DFT results

compound & case & theory & remark & surface segregation energy from a substitutional site in bulk Rh, solute left at its as-cleaved site (negative if bound) [eV] \\
\hline
sulfur at the Σ9 (221)[1-10] symmetric tilt grain boundary in fcc rhodium & 1 solute atom per 0.87 nm² & r2SCAN meta-GGA & not checked against measurements; the host has moments that may be an artifact & -3.39 \\